First-principles data

zinc-blende-structure ZnS(110), clean, etch step (*Cl)(*SH)2ZnCl → the surface without it + ZnCl2(g) (ZnCl2 leaving; once the site has reacted with 2 HCl), 1.22 nm² supercell by HSE06-D3(BJ)//r2SCAN+rVV10 (remark: not checked against measurements) => reaction energy to the separated products 1.32 eV
Ga-Zn-O in the amorphous phase (Ga:Zn at. ratio 2:1), Ga atom (bonded to 4 O; 3.50 Å from the defect) at an O vacancy with one H 3.5 Å away (charge -1; as H on metal; the missing O was bonded to 2 Ga and 1 Zn; the metals nearest to the vacant site are Ga at 1.3 Å, Ga at 1.8 Å, Zn at 2.1 Å, Ga at 3.2 Å and Ga at 3.5 Å) by HSE06 on r2SCAN geometries (remark: such values missed their lab check; a learned potential made the glass; metals trap two of the electrons) => ⁷¹Ga quadrupolar coupling constant C_Q -15.4 MHz
a-MgAl2O4, reaction Mg-O + HF → Mg-F + H-O of one molecule with one Mg-O bond, one reaction site selected for a low transition state, bond length 1.96 Å, 5 O on the attacked Mg, 2 Al and 1 Mg on the leaving O, angles to that bond at O of 109° and 133° by r2SCAN+rVV10 (remark: barely checked against measurements; a learned potential made the glass; other bonds change too; probably about 0.2 eV too low, to judge by coupled cluster on molecules; the search is unsure in glasses with a metal; includes the molecule's move from another atom, where it may react more easily; the attacked bond doesn't fully break) => barrier height from the molecule's lowest-energy configuration adjacent to the bond 0.25 eV
H-covered Si(100)-(2×1) at 1 ML (one H per dimer atom), reaction Si-H* + SbCl3 → Si-SbCl2* + HCl (ligand exchange on a hydrogen-ended surface), 1.18 nm² supercell by transition-state theory on HSE06-D3(BJ)//r2SCAN+rVV10 (remark: not checked against measurements; a lower path may exist) => log10(k/s⁻¹) from the adsorbed state at 300 °C -3.1, log10(k/s⁻¹) from the adsorbed state at 400 °C -0.7
germanium, As_Ge-C_Ge, total magnetization (μB): 0 for q = +1, 1 for q = 0 by r²SCAN (remark: a lower electronic state was found; the pair isn't bound at some charges; such values missed their lab check) => ΔE_rel at q = +1, initial geometry q = 0 0.48 eV, Huang–Rhys factor S for relaxation in charge state +1 from the geometry of charge state 0 20, effective harmonic phonon energy of the q = +1 potential energy curve in the +1/0 configuration coordinate diagram 25 meV, effective harmonic phonon energy of the q = 0 potential energy curve in the +1/0 configuration coordinate diagram 13 meV
Ga-Zn-O in the amorphous phase (Ga:Zn at. ratio 1:5), O atom (bonded to 2 Ga and 1 Zn at 1.84 to 1.88 Å), quenched, defect-free, sample ID 4 by r2SCAN with semicore states (remark: such values missed their lab check; a learned potential made the glass) => ¹⁷O NMR quadrupolar coupling parameter C_Q 4.85 MHz
pristine (-111) facet of m-ZrO2, Si atom (bonded to H and 3 N, and to O of the surface) of intact adsorbed SiH(NMe2)3, adsorbed at a surface density of 0.75 × 10¹⁴ per cm² by HSE06 ΔSCF on r2SCAN+rVV10 geometries (remark: its lab check passed, but had no case like this) => Si 2p3/2 binding energy (referenced to the vacuum level of the adsorbate-free surface, calibrated to one measured line) 106.02 eV
SiO2 on 4H-SiC(11-20), Si atom (bonded to 3 C at 1.87 to 1.93 Å and 1 Si at 2.44 Å; 2.1 Å from the defect's centre; 0.7 Å into the 4H-SiC from the interface) at an O vacancy with added H (charge +1; 0.7 Å into the amorphous SiO2 from the interface) in a stack by HSE06 ΔSCF (remark: atoms' shifts narrowly missed their lab check; one small model of the interface; the passivant doesn't stay bonded at the defect; the frozen core made Si's shifts 12% too large in test molecules) => Si 2p core-level shift relative to the mean binding energy inside defect-free 4H-SiC 0.70 eV
RuCp2 adsorbed on Ru(10-15) precovered with 1.8 (Cp) per nm², supercell area of 1.69 nm² by RPBE//rev-vdW-DF2 (remark: the same calculation in rev-vdW-DF2 missed its lab check on clean surfaces; an adsorbate's ring lies on the surface, and has nearly left its metal) => binding energy to the surface (negative if bound) 0.65 eV
amorphous In-Ga-Zn oxide (In:Ga:Zn = 2:1:2), O atom (neighbours Ga at 1.95 Å (which has 4 O), Ga at 1.99 Å (4 O), Zn at 2.11 Å (5 O), In at 2.33 Å (5 O); 1.64 Å from the defect) at an O vacancy (charge +2; the missing O was bonded to 2 In, 1 Ga and 1 Zn; nearest metals Ga at 1.6 Å, Zn at 1.9 Å, In at 2.5 Å, In at 2.7 Å and In at 3.3 Å) by LAK on r2SCAN geometries (remark: such values missed their lab check; a learned potential made the glass; includes a lasting rearrangement of the glass) => ¹⁷O NMR quadrupolar coupling parameter C_Q -5.25 MHz, quadrupolar asymmetry 0.54
orthorhombic nickel monosilicide (Pnma, orthorhombic), Ge-C pair (Ge on Si's site and C off-centre on a vacant Ni site), MnP structure, supercell of 96 lattice sites, interatomic distance 2.01 Å, site-to-site distance 2.26 Å, 1 shared host neighbour(s), C bonded to 3 Si and 1 Ni by RPBE on rescaled r2SCAN geometries (remark: not checked against measurements; may include binding to the vacancy beside C) => Eb (positive if bound) -0.017 eV
m-hafnium oxide, Si_Hf-W_Hf, charge -1, spin 1/2, about C1 symmetry, nucleus: Si with 3 O at 1.67 to 1.70 Å, part of the defect, 4.2 Å from the atom with the most spin by r2SCAN on HSE06 geometries (remark: may be spin-contaminated; the isotropic part lacks core polarization) => ²⁹Si isotropic hyperfine coupling constant 1729 MHz, axial spin-dipolar term b of the ²⁹Si A-tensor (A∥ = a_iso + 2b) 58.4 MHz
CH3CH(CH3)NC(CH3)NC(CH3)CH3 on the θ-CuAl2(101) surface terminated by Al and Cu by r2SCAN+rVV10//rev-vdW-DF2 (remark: the same calculation in rev-vdW-DF2 missed its lab check on binding energies) => G_ads (harmonic), 10 Pa, 200 °C -0.96 eV, G_ads (harmonic), 10 Pa, 300 °C -0.63 eV, G_ads (harmonic), 10 Pa, 400 °C -0.30 eV
cadmium telluride, Zn_i center by r2SCAN+rVV10 with HSE06 band edges (remark: a lower state may be missing) => zero-phonon line (ZPL) for hole capture at q = 0 1.16 eV, reorganization energy for hole capture by the q = 0 defect 0.39 eV, 300 K emission peak width (FWHM) for capture of a VBM hole by the 0 charge state 0.34 eV
amorphous 4:2:3 indium-gallium-zinc oxide, O atom (bonded to 2 In and 2 Zn; 3.55 Å from the defect) at an O vacancy holding two H (charge 0; as two H on metals; the missing O was bonded to 1 In, 1 Ga and 2 Zn; nearest metals Ga at 1.6 Å, Zn at 1.9 Å, In at 2.5 Å, Zn at 2.7 Å and Zn at 3.4 Å) by LAK on r2SCAN geometries (remark: such values missed their lab check; a learned potential made the glass) => ¹⁷O NMR quadrupolar coupling parameter C_Q -1.79 MHz
cubic magnesium cadmium telluride (Mg3CdTe4) (P-43m, cubic), B_Te center, ordered alloy, at the chemical-potential limit that minimizes the defect formation energy, μ_B = -0.04 eV and μ_Te = -1.03 eV referenced to the elements by r2SCAN+rVV10 with HSE06 band edges (remark: not checked against measurements) => formation energy in the +3 charge state with the Fermi level at the valence band maximum 3.14 eV, formation energy in the +2 charge state with the Fermi level at the valence band maximum 3.65 eV, formation energy in the +1 charge state with the Fermi level at the valence band maximum 4.39 eV, formation energy in the 0 charge state with the Fermi level at the valence band maximum 4.99 eV, formation energy in the -1 charge state with the Fermi level at the valence band maximum 6.32 eV, formation energy in the -2 charge state with the Fermi level at the valence band maximum 8.65 eV
one O2 molecule on free-standing monolayer 1H-MoS2 with a vacancy of one Mo and three of its S neighbours (cut from the upper face) by r2SCAN+rVV10 (remark: r2SCAN+rVV10 missed its lab check on the few such cases measured; the defect has reconstructed, with an atom moved to another site; the molecule can also react with the sheet) => adsorption energy in the physisorption well on the upper side, negative if bound -0.173 eV
beta-gallium oxide (C2/m, monoclinic), Al_Ga-Li_Ga, charge -1, spin 1/2, on the Ga site with 4 O at a mean 1.84 Å and the Ga site with 6 O at a mean 2.00 Å, about C1 symmetry, nucleus: Al with 6 O at 1.78 to 2.05 Å, part of the defect, 4.31 Å from the atom with the most spin by HSE (remark: the isotropic part lacks core polarization) => principal ²⁷Al hyperfine coupling of smallest magnitude -0.10 MHz, intermediate-magnitude principal component of A(²⁷Al) -0.81 MHz, largest-magnitude principal value of the ²⁷Al hyperfine tensor -0.91 MHz
Sc in the core of the Σ5 (001) CSL twist boundary in bcc Mo, Mo-site substitution, solute areal density 2.01 nm⁻² by r2SCAN + Landauer transport (remark: this method missed its lab check on pure metals' clean boundaries; may not be converged) => solute contribution to the specific grain boundary resistance 0.14 fΩ m², resistance-area product 1.26 fΩ m², mean electron reflection probability 60.9 %, conductance per area from the Landauer formula 0.4833 ×10¹⁵ S/m²
reaction Cu(acac)2(g) + 5/2 [AlH(CH3)2]2(g) → CuAl(s) + 2 Al(acac)(CH3)2(g) + 2 Al(CH3)3(g) + 5/2 H2(g), acac: acetylacetonate by RPBE//rev-vdW-DF2 (remark: this method missed its lab check, putting depositions too far uphill) => ΔE_elec of reaction -3.72 eV, free energy change of the reaction at 200 °C, 1 bar of each gas -5.72 eV, free energy change of the reaction at 300 °C, 1 bar of each gas -6.10 eV, free energy change of the reaction at 400 °C, 1 bar of each gas -6.49 eV
the reaction Ir(hfac)(CO)2* → Ir(hfac)(CO)* + CO* on Ir(211) precovered with 2.2 B per nm², 1.82 nm² cell, hfac: hexafluoroacetylacetonate by optB88-vdW//rev-vdW-DF2 (remark: the same calculation in rev-vdW-DF2 missed its lab check on clean surfaces' barriers) => reaction barrier measured from the adsorbed reactant 0.23 eV, apparent activation energy relative to the gas-phase reactant -3.18 eV
hexagonal lanthanum oxide, Si_La center, total magnetic moment 1 μB for q = 0 and 0 μB for q = -1, metastable configuration at q = -1 by HISS (remark: one charge is never the lowest (negative U); depends on the cell's size; such values missed their lab check) => ΔE_rel at q = 0, initial geometry q = -1 0.78 eV, Huang–Rhys factor S for relaxation in charge state 0 from the geometry of charge state -1 23, effective harmonic phonon energy of the q = 0 potential energy curve in the 0/-1 configuration coordinate diagram 26 meV, effective harmonic phonon energy of the q = -1 potential energy curve in the 0/-1 configuration coordinate diagram 25 meV
interstitial H in amorphous In-Sn-Zn oxide (In:Sn:Zn = 3:1:2) by DD-PBE0 (remark: a learned potential made the glass; not checked against measurements) => standard deviation across defect sites of the +1/-1 thermodynamic transition level (non-hydride configurations excluded at charge -1) 0.18 eV
the reaction Si2H6* → SiH3SiH2* + H* on Ru/Si-terminated CsCl-type RuSi(110) precovered with 13.4 O per nm², 0.97 nm² cell by rev-vdW-DF2 (remark: this method missed its lab check on clean surfaces' barriers; the layer has a lower arrangement that the search missed; the saddle has no imaginary mode on a rigid slab; the surface itself rearranges; may include a further rebuilding of the surface; DFT didn't follow the whole path; it binds differently on the clean surface) => TS energy shift, covered minus clean surface, gas-referenced 2.23 eV